the splitting of the silicon model compound Si(SiH$_{3}$)$_{2}$(OH)-SiH$_{3}$ at the Si-Si bond by the F⁻ anion in water (2 extra explicit H2O, [etchant] = 1 M, associative pathway) was studied in ωB97M-V/SMD//B3LYP-D4 (remark: this method missed its lab check; the change with temperature is unreliable), where its Gibbs free energy barrier at 80 °C (largest rise from the reactants or any preceding minimum) equals 54.2 kJ mol⁻¹ and its log10(k$_{Eyring}$/s⁻¹) per bond at 80 °C with 1 mol/L etchant equals 4.9.
the aqueous reaction Si(NHSiH$_{3}$)F$_{2}$-NHSiH$_{3}$ + HF + H$_{3}$O⁺ (Si–N cleavage, silicon nitride cluster model) (explicit solvation by 3 extra waters, 1 molar etchant in preassociated form, associative channel) was studied in ωB97M-V/SMD//B3LYP-D4 (remark: this method missed its lab check; the change with temperature is unreliable; ωB97M-V's Si-N barriers are far below those from measured etch rates), where its Gibbs free energy barrier at 80 °C (largest rise from the reactants or any preceding minimum) equals 52.9 kJ mol⁻¹ and its log10 of the Eyring rate constant per bond (s⁻¹) at 80 °C and 1 M preassociated etchant equals 5.0.
the aqueous cleavage of the Hf-O bond of Hf(OH)2F-OHf(OH)3 (a cluster model of HfO2) by OH⁻ (3 further explicit waters, etchant at 1 mol/L, hydrolysis) was studied in ωB97M-V/SMD//B3LYP-D4 (remark: this method missed its lab check; the change with temperature is unreliable; the metal has fewer neighbors than in many solids, so may react far more easily than its film; the metal may hold too few waters; ωB97M-V's barriers on metals are below measured ones; forms with a further bridge, which can be much lower, were left out), where its Gibbs free energy barrier at 80 °C (largest rise from the reactants or any preceding minimum) equals 57.7 kJ mol⁻¹ and its log10(k$_{Eyring}$/s⁻¹) per bond at 80 °C with 1 mol/L etchant equals 4.3.
the aqueous cleavage of the Si-C bond of Si(OH)2F-CH2SiH3 (a cluster model of SiC or SiCO) by F⁻ (3 further explicit waters, etchant at 1 mol/L, associative path) was studied in ωB97M-V/SMD//B3LYP-D4 (remark: this method missed its lab check; the change with temperature is unreliable), where its Gibbs free energy barrier at 80 °C (largest rise from the reactants or any preceding minimum) equals 155.1 kJ mol⁻¹ and its log10(k$_{Eyring}$/s⁻¹) per bond at 80 °C with 1 mol/L etchant equals -10.1.
Within ωB97M-V/SMD//B3LYP-D4, the ethylenediamine-assisted hydrolysis of the Si–Si bond in the silicon cluster model SiH$_{2}$(SiH$_{3}$)-SiH$_{3}$ in aqueous solution (3 extra explicit H2O, [etchant] = 1 M, associative pathway) (remark: this method missed its lab check; the change with temperature is unreliable) is found to have a Gibbs free energy barrier at 80 °C (largest rise from the reactants or any preceding minimum) of 80.7 kJ mol⁻¹ and a log10(k$_{Eyring}$/s⁻¹) per bond at 80 °C with 1 mol/L etchant of 0.9.
Within ωB97M-V/SMD//B3LYP-D4, Si–Si scission of Si(SiH$_{3}$)(OH)$_{2}$-SiH$_{3}$ (a cluster representing silicon) by HF in combination with HCl in aqueous medium (explicit solvation by 3 extra waters, 1 molar etchant in preassociated form, associative channel) (remark: this method missed its lab check; the change with temperature is unreliable) is found to have a Gibbs free energy barrier at 80 °C (largest rise from the reactants or any preceding minimum) of 95.3 kJ mol⁻¹ and a log10 of the Eyring rate constant per bond (s⁻¹) at 80 °C and 1 M preassociated etchant of -1.2.
Within ωB97M-V/SMD//B3LYP-D4, the aqueous cleavage of the Si-O bond of Si(OH)3-OAs(OH)2 (a cluster model of arsenic-doped oxide) by HF with H3O⁺ (explicit solvation by 3 extra waters, 1 molar etchant in preassociated form, associative channel) (remark: this method missed its lab check; the change with temperature is unreliable) is found to have a Gibbs free energy barrier at 80 °C (largest rise from the reactants or any preceding minimum) of 61.0 kJ mol⁻¹ and a log10 of the Eyring rate constant per bond (s⁻¹) at 80 °C and 1 M preassociated etchant of 3.8.
rupture of the Si–O bond of Si(OSiH$_{3}$)$_{2}$(OH)-OSiH$_{3}$ (a molecular model of SiO$_{2}$) on attack by acetic acid in water (3 extra explicit H2O, [etchant] = 1 M, associative pathway) was studied in ωB97M-V/SMD//B3LYP-D4 (remark: this method missed its lab check; the change with temperature is unreliable), where its Gibbs free energy barrier at 80 °C (largest rise from the reactants or any preceding minimum) equals 92.1 kJ mol⁻¹ and its log10(k$_{Eyring}$/s⁻¹) per bond at 80 °C with 1 mol/L etchant equals -0.8.
the In(OH)$_{2}$(H$_{2}$O)-OIn(OH)$_{2}$(H$_{2}$O) + 2 HF reaction (aqueous, In-O cleavage, In$_{2}$O$_{3}$ cluster model) (pathway with the new ligand coordinating to the metal first, 3 additional explicit waters, preformed etchant complex at 1 mol/L) was studied in ωB97M-V/SMD//B3LYP-D4 (remark: this method missed its lab check; the change with temperature is unreliable; the metal has fewer neighbors than in many solids, so may react far more easily than its film; the metal may hold too few waters; ωB97M-V's barriers on metals are below measured ones; forms with a further bridge, which can be much lower, were left out), where its Gibbs free energy barrier at 80 °C (largest rise from the reactants or any preceding minimum) equals 42.2 kJ mol⁻¹ and its log10 of the Eyring rate constant per bond (s⁻¹) at 80 °C and 1 M preassociated etchant equals 6.6.
Within ωB97M-V/SMD//B3LYP-D4, the wet-etch step in which HF in water breaks the Si-N bond of the SiCN cluster model Si(NH$_{2}$)$_{3}$-N(CH$_{3}$)$_{2}$ (3 extra explicit H2O, [etchant] = 1 M, associative pathway) (remark: this method missed its lab check; the change with temperature is unreliable; ωB97M-V's Si-N barriers are far below those from measured etch rates) is found to have a Gibbs free energy barrier at 80 °C (largest rise from the reactants or any preceding minimum) of 24.4 kJ mol⁻¹ and a log10(k$_{Eyring}$/s⁻¹) per bond at 80 °C with 1 mol/L etchant of 9.3.
Within ωB97M-V/SMD//B3LYP-D4, the solution-phase oxidation by HO$_{2}$⁻ of the Si–Si linkage in SiH$_{2}$(OH)–Si(OH)$_{3}$ (a cluster mimicking silicon, with water as solvent) (1 M etchant, +3 explicit H2O, multi-step oxidation) (remark: this method missed its lab check; the change with temperature is unreliable) is found to have a Gibbs free energy barrier at 80 °C (largest rise from the reactants or any preceding minimum) of 33.2 kJ mol⁻¹ and a log10(k$_{Eyring}$/s⁻¹) per bond at 80 °C with 1 mol/L etchant of 8.0.
Within ωB97M-V/SMD//B3LYP-D4, the aqueous hydrolysis of the Si-N bond of Si(OH)$_{3}$-N(SiH$_{3}$)$_{2}$ (Si3N4 cluster model) assisted by F⁻ (direct mechanism with no adduct intermediate, 3 additional explicit waters, etchant concentration 1 mol/L) (remark: this method missed its lab check; the change with temperature is unreliable; ωB97M-V's Si-N barriers are far below those from measured etch rates) is found to have a Gibbs free energy barrier at 80 °C (largest rise from the reactants or any preceding minimum) of 108.2 kJ mol⁻¹ and a log10(k$_{Eyring}$/s⁻¹) per bond at 80 °C with 1 mol/L etchant of -3.1.
Within ωB97M-V/SMD//B3LYP-D4, the aqueous cleavage of the Si-H bond of Si(SiH3)(PH2)(OH)-H (a cluster model of silicon with phosphorus) by water (associative route in pure H₂O, 3 explicit waters in addition to the reactants) (remark: this method missed its lab check; the change with temperature is unreliable) is found to have a Gibbs free energy barrier at 80 °C (largest rise from the reactants or any preceding minimum) of 110.9 kJ mol⁻¹, a per-bond log10 TST rate (rate in s⁻¹) in water alone at T = 80 °C of -3.5, a Gibbs free energy barrier at 160 °C (largest rise from the reactants or any preceding minimum) of 124.5 kJ mol⁻¹ and a per-bond log10 TST rate (rate in s⁻¹) in water alone at T = 160 °C of -2.1.
the wet-etch step in which HF in water breaks the Ge-O bond of the GeO$_{2}$ cluster model Ge(OH)$_{2}$F-OGe(OH)$_{3}$ (3 extra explicit H2O, [etchant] = 1 M, associative pathway) was studied in ωB97M-V/SMD//B3LYP-D4 (remark: this method missed its lab check; the change with temperature is unreliable), where its Gibbs free energy barrier at 80 °C (largest rise from the reactants or any preceding minimum) equals 30.0 kJ mol⁻¹ and its log10(k$_{Eyring}$/s⁻¹) per bond at 80 °C with 1 mol/L etchant equals 8.4.
Si–N bond scission by N(CH$_{3}$)$_{4}$⁺/OH⁻ in water for the Si(NH$_{2}$)$_{3}$-NH$_{2}$ cluster model of silicon nitride (explicit solvation by 3 extra waters, 1 molar etchant in preassociated form, associative channel) was studied in ωB97M-V/SMD//B3LYP-D4 (remark: this method missed its lab check; the change with temperature is unreliable; ωB97M-V's Si-N barriers are far below those from measured etch rates), where its Gibbs free energy barrier at 80 °C (largest rise from the reactants or any preceding minimum) equals 76.0 kJ mol⁻¹ and its log10 of the Eyring rate constant per bond (s⁻¹) at 80 °C and 1 M preassociated etchant equals 1.6.
the wet-etch step in which HF in water breaks the Ti-O bond of the TiO$_{2}$ cluster model Ti(OH)$_{2}$F-OTi(OH)$_{3}$ (extra explicit waters: 3, etchant: 1 M, path: new group binds to the metal first) was studied in ωB97M-V/SMD//B3LYP-D4 (remark: this method missed its lab check; the change with temperature is unreliable; the metal has fewer neighbors than in many solids, so may react far more easily than its film; the metal may hold too few waters; ωB97M-V's barriers on metals are below measured ones; forms with a further bridge, which can be much lower, were left out), where its Gibbs free energy barrier at 80 °C (largest rise from the reactants or any preceding minimum) equals 46.6 kJ mol⁻¹ and its log10(k$_{Eyring}$/s⁻¹) per bond at 80 °C with 1 mol/L etchant equals 6.0.
Si–O bond cleavage in SiH(OSiH$_{3}$)$_{2}$–OSiH$_{3}$ (HSQ cluster model) by H$_{3}$PO$_{4}$ in aqueous solution (3 extra explicit H2O, [etchant] = 1 M, associative pathway) was studied in ωB97M-V/SMD//B3LYP-D4 (remark: this method missed its lab check; the change with temperature is unreliable), where its Gibbs free energy barrier at 80 °C (largest rise from the reactants or any preceding minimum) equals 89.6 kJ mol⁻¹, its log10(k$_{Eyring}$/s⁻¹) per bond at 80 °C with 1 mol/L etchant equals -0.4, its Gibbs free energy barrier at 160 °C (largest rise from the reactants or any preceding minimum) equals 107.9 kJ mol⁻¹ and its log10(k$_{Eyring}$/s⁻¹) per bond at 160 °C with 1 mol/L etchant equals -0.1.
Si–O bond cleavage in Si(OSiH$_{3}$)$_{2}$F-OSiH$_{3}$ (SiO$_{2}$ cluster model) by HF with acetic acid in aqueous solution (explicit solvation by 3 extra waters, 1 molar etchant in preassociated form, associative channel) was studied in ωB97M-V/SMD//B3LYP-D4 (remark: this method missed its lab check; the change with temperature is unreliable), where its Gibbs free energy barrier at 80 °C (largest rise from the reactants or any preceding minimum) equals 56.2 kJ mol⁻¹ and its log10 of the Eyring rate constant per bond (s⁻¹) at 80 °C and 1 M preassociated etchant equals 4.6.
Within ωB97M-V/SMD//B3LYP-D4, the SiH(OH)$_{2}$-NHSiH$_{3}$ + H$_{3}$PO$_{4}$ reaction in water (Si–N bond breaking, silicon nitride cluster model) (3 extra explicit H2O, [etchant] = 1 M, associative pathway) (remark: this method missed its lab check; the change with temperature is unreliable; ωB97M-V's Si-N barriers are far below those from measured etch rates) is found to have a Gibbs free energy barrier at 80 °C (largest rise from the reactants or any preceding minimum) of 55.0 kJ mol⁻¹, a log10(k$_{Eyring}$/s⁻¹) per bond at 80 °C with 1 mol/L etchant of 4.7, a Gibbs free energy barrier at 160 °C (largest rise from the reactants or any preceding minimum) of 72.9 kJ mol⁻¹ and a log10(k$_{Eyring}$/s⁻¹) per bond at 160 °C with 1 mol/L etchant of 4.2.
the aqueous cleavage of the Zn-O bond of Zn(OH)(H2O)2-OZn(OH)(H2O)2 (a cluster model of an oxide of In, Ga, Zn or Sn, such as IGZO or ITO) by water (hydrolysis in pure H₂O, 3 explicit waters in addition to the reactants) was studied in ωB97M-V/SMD//B3LYP-D4 (remark: this method missed its lab check; the change with temperature is unreliable; the metal has fewer neighbors than in many solids, so may react far more easily than its film; the metal may hold too few waters; ωB97M-V's barriers on metals are below measured ones; forms with a further bridge, which can be much lower, were left out), where its Gibbs free energy barrier at 80 °C (largest rise from the reactants or any preceding minimum) equals 35.3 kJ mol⁻¹, its per-bond log10 TST rate (rate in s⁻¹) in water alone at T = 80 °C equals 7.6, its Gibbs free energy barrier at 160 °C (largest rise from the reactants or any preceding minimum) equals 50.3 kJ mol⁻¹ and its per-bond log10 TST rate (rate in s⁻¹) in water alone at T = 160 °C equals 6.9.
the aqueous cleavage of the Ga-N bond of Ga(OH)2(H2O)-NHGa(OH)2(H2O) (a cluster model of GaN) by HBr (3 further explicit waters, etchant at 1 mol/L, its parts already together, a path on which the metal first binds the new group) was studied in ωB97M-V/SMD//B3LYP-D4 (remark: this method missed its lab check; the change with temperature is unreliable; the metal has fewer neighbors than in many solids, so may react far more easily than its film; the metal may hold too few waters; ωB97M-V's barriers on metals are below measured ones; forms with a further bridge, which can be much lower, were left out), where its Gibbs free energy barrier at 80 °C (largest rise from the reactants or any preceding minimum) equals 57.3 kJ mol⁻¹ and its log10 of the Eyring rate constant per bond (s⁻¹) at 80 °C and 1 M preassociated etchant equals 4.4.
the reaction of the F⁻ anion with the silicon nitride model compound Si(NHSiH$_{3}$)$_{3}$-NH$_{2}$ to break the Si–N bond under aqueous conditions (3 extra explicit H2O, [etchant] = 1 M, associative pathway) was studied in ωB97M-V/SMD//B3LYP-D4 (remark: this method missed its lab check; the change with temperature is unreliable; ωB97M-V's Si-N barriers are far below those from measured etch rates), where its Gibbs free energy barrier at 80 °C (largest rise from the reactants or any preceding minimum) equals 71.0 kJ mol⁻¹ and its log10(k$_{Eyring}$/s⁻¹) per bond at 80 °C with 1 mol/L etchant equals 2.4.
Within ωB97M-V/SMD//B3LYP-D4, the aqueous cleavage of the Sc-N bond of Sc(OH)2(H2O)-NHSc(OH)2(H2O) (a cluster model of ScN) by water (3 further explicit waters, in pure water, hydrolysis) (remark: this method missed its lab check; the change with temperature is unreliable; the metal has fewer neighbors than in many solids, so may react far more easily than its film; the metal may hold too few waters; ωB97M-V's barriers on metals are below measured ones; forms with a further bridge, which can be much lower, were left out) is found to have a Gibbs free energy barrier at 80 °C (largest rise from the reactants or any preceding minimum) of 59.1 kJ mol⁻¹, a per-bond log10 TST rate (rate in s⁻¹) in water alone at T = 80 °C of 4.1, a Gibbs free energy barrier at 160 °C (largest rise from the reactants or any preceding minimum) of 62.6 kJ mol⁻¹ and a per-bond log10 TST rate (rate in s⁻¹) in water alone at T = 160 °C of 5.4.
H$_{2}$SO$_{4}$-assisted hydrolysis of the Si–O bond in the SiO$_{2}$ cluster model Si(OSiH$_{3}$)$_{2}$(OH)-OSiH$_{3}$ in aqueous solution (explicit solvation by 3 extra waters, 1 molar etchant in preassociated form, associative channel) was studied in ωB97M-V/SMD//B3LYP-D4 (remark: this method missed its lab check; the change with temperature is unreliable), where its Gibbs free energy barrier at 80 °C (largest rise from the reactants or any preceding minimum) equals 85.5 kJ mol⁻¹, its log10 of the Eyring rate constant per bond (s⁻¹) at 80 °C and 1 M preassociated etchant equals 0.2, its Gibbs free energy barrier at 160 °C (largest rise from the reactants or any preceding minimum) equals 102.8 kJ mol⁻¹ and its log10 of the Eyring rate constant per bond (s⁻¹) at 160 °C and 1 M preassociated etchant equals 0.6.